- aluminum containing dissolved zirconium at 800 kelvin: r2SCAN meta-GGA volume added per dissolved atom 9.44 Å³